Calculated properties

tetragonal O6 Ru1 Sr2 Ti1 (P4/mmm), La_Sr defect, on 1 of 8 sublattice sites
functional: LDA
N(E) within ~0.4 eV of EF: 0.330 states/eV per atom

metallic rhodium, thin (111)-oriented layer, ~9 Å thick
functional: PBE
unit-cell parameter a: 2.708 Å
mean NN distance: 2.681 Å
out-of-plane distance between the outermost atoms: 6.540 Å